formula, space group, case, functional, remark, result
Sn2Cu4Sr(101) surface, I4/mcm, 11.2 Å thick layer, r²SCAN, -, mean distance to the nearest neighbour 2.604 Å; distance between the film's outermost nuclei 10.12 Å; shortest distance between two atoms 2.400 Å
AuPd2Zr2(001) surface, Cmcm, 4.9 Å thick layer, r²SCAN, -, mean distance to the nearest neighbour 2.652 Å; distance between the film's outermost nuclei 2.361 Å; shortest distance between two atoms 2.612 Å
Ir3PdYb2, R-3m, -, r²SCAN, doubtful: two programs disagree under PBEsol, mean distance to the nearest neighbour 2.785 Å; lattice constant a 5.253 Å; mean distance from Ir to its 6 nearest neighbours 2.640 Å
Sc5GeS5(100) surface, C2/m, 11.0 Å thick layer, r²SCAN, -, mean distance to the nearest neighbour 2.535 Å; distance between the film's outermost nuclei 9.610 Å; shortest distance between two atoms 2.451 Å
RuNb2Si2(100) surface, P4/mbm, 12.1 Å thick layer, r²SCAN, -, mean distance to the nearest neighbour 2.490 Å; distance between the film's outermost nuclei 11.20 Å; shortest distance between two atoms 2.330 Å
UGe3(111) surface, Pm-3m, 4.8 Å thick layer, r²SCAN, -, mean distance to the nearest neighbour 2.937 Å; distance between the film's outermost nuclei 2.510 Å; shortest distance between two atoms 2.930 Å
VPd2Ag, P4/mmm, "(110) surface, 3.9 Å film", r²SCAN, -, mean distance to the nearest neighbour 2.650 Å; distance between the film's outermost nuclei 2.009 Å; shortest distance between two atoms 2.596 Å
SrMgZn, P4/nmm, "(100) surface, 9.0 Å film", r²SCAN, -, mean distance to the nearest neighbour 2.963 Å; distance between the film's outermost nuclei 6.870 Å; shortest distance between two atoms 2.799 Å
GaIn5P6(100) surface, C2, 12.3 Å thick layer, HSE, -, mean distance to the nearest neighbour 2.472 Å; distance between the film's outermost nuclei 10.83 Å; shortest distance between two atoms 2.375 Å
Al2Au2Sr(100) surface, I4/mmm, 6.5 Å thick layer, r²SCAN, -, mean distance to the nearest neighbour 2.696 Å; distance between the film's outermost nuclei 4.190 Å; shortest distance between two atoms 2.528 Å
ordered CaMg1.5Zn0.5(10-10) surface, P63/mmc, 10.6 Å thick layer, r²SCAN, -, mean distance to the nearest neighbour 3.078 Å; distance between the film's outermost nuclei 8.933 Å; shortest distance between two atoms 2.908 Å
PtSeTe, P-3m1, "freestanding sheet, 3-layer-thick film", rev-vdW-DF2, -, mean distance to the nearest neighbour 2.622 Å; height between the outermost atoms 28.54 Å; mean spacing of the layers 10.25 Å